With DFT-r2SCAN, we obtain for a Ga atom (with a share of the trapped electrons; neighbours O at 1.88, 1.91 and 1.96 Å; nearest metal In at 2.65 Å; 3.05 Å from the defect) at interstitial H (charge -1; as a hydroxyl; nearest metals Ga at 2.4 Å, Zn at 2.6 Å, In at 2.8 Å, Ga at 3.0 Å and Ga at 3.1 Å) in In-Ga-Zn oxide (amorphous, 2:3:1 metal atomic ratio) (remark: a learned potential made the glass; metals trap two of the electrons, and in HSE06 such forms are almost never as stable as charge +1; includes a lasting rearrangement of the glass) a change in atomic-sphere s occupancy Δns (same atom, with the defect minus without) of 0.09. With DFT-r2SCAN, we obtain for an In atom (with a share of the trapped electrons; neighbours O at 2.12, 2.14, 2.17 and 2.29 Å; nearest metal Ga at 2.66 Å; 1.8 Å from the defect) at an O vacancy (charge 0; the missing O was bonded to 1 In and 2 Ga; nearest metals Ga at 1.5 Å, In at 1.8 Å, Ga at 2.3 Å, Ga at 3.2 Å and Ga at 3.4 Å) in amorphous In-Ga oxide (In:Ga = 1:5) (remark: a learned potential made the glass) a change in atomic-sphere s occupancy Δns (same atom, with the defect minus without) of 0.10. With DFT-r2SCAN, we obtain for a Ga atom (with a share of the trapped electrons; neighbours O at 1.85, 1.87 and 1.97 Å; nearest metal Ga at 2.42 Å; 1.68 Å from the defect) at an O vacancy holding one H (charge -1; as H on metal; the missing O was bonded to 3 Ga; nearest metals Ga at 1.6 Å, Ga at 1.7 Å, Ga at 2.1 Å, Ga at 3.4 Å and Ga at 3.5 Å) in amorphous In-Ga-Zn oxide (In:Ga:Zn = 1:4:1) (remark: a learned potential made the glass; metals trap two of the electrons, and in HSE06 such forms are almost never as stable as charge +1) a change in atomic-sphere s occupancy Δns (same atom, with the defect minus without) of 0.12. Calculations on an In atom (with a share of the trapped electrons; neighbours O at 2.09, 2.12 and 2.22 Å; nearest metal Ga at 2.74 Å; 1.74 Å from the defect) at an O vacancy with one H 3.6 Å away (charge -1; as H on metal; the missing O was bonded to 3 In; the metals nearest to the vacant site are Ga at 1.7 Å, In at 1.7 Å, In at 2.3 Å, In at 3.1 Å and In at 3.1 Å) in amorphous In-Ga-Zn oxide (In:Ga:Zn = 3:1:1) with DFT-r2SCAN (remark: a learned potential made the glass; it may ionize in a larger cell; metals trap two of the electrons, and in HSE06 such forms are almost never as stable as charge +1) yield a change in atomic-sphere s occupancy Δns (same atom, with the defect minus without) of 0.15. With DFT-r2SCAN, we obtain for an In atom (with a share of the trapped electrons; neighbours O at 2.14, 2.14, 2.14 and 2.61 Å; nearest metal In at 2.86 Å; 1.62 Å from the defect) at an O vacancy with one H 2.6 Å away (charge -1; as H on metal; the missing O was bonded to 2 In and 2 Zn; the metals nearest to the vacant site are In at 1.6 Å, In at 2.0 Å, Zn at 2.2 Å, Zn at 2.3 Å and Ga at 3.4 Å) in low-density non-crystalline InGaZnO4 (mass density 5.24 g/cm³) (remark: a learned potential made the glass; metals trap two of the electrons, and in HSE06 such forms are almost never as stable as charge +1) a change in atomic-sphere s occupancy Δns (same atom, with the defect minus without) of 0.16.